When Ag at the Σ13 (320)[001] symmetric tilt grain boundary in fcc Cu (substituting for Cu 1.3 Å from the boundary plane, one solute atom per 0.69 nm²) is calculated with DFT-r2SCAN (remark: this method missed its lab check), the segregation energy from substitutional solution in bulk copper (negative when the solute is bound) is -0.19 eV.